First-principles data

## amorphous InGaZnO4, O atom (bonded to 2 In and 1 Ga; 2.73 Å from the defect) at interstitial H (charge -1; as H on metal; nearest metals In at 1.9 Å, In at 2.0 Å, Ga at 3.2 Å, Ga at 3.3 Å and Ga at 3.4 Å)
HSE06 on r²SCAN geometries results
remark: such values missed their lab check; a learned potential made the glass; usually not the lowest form at this charge; includes a lasting rearrangement of the glass
quadrupole coupling C_Q of ¹⁷O: 6.04 MHz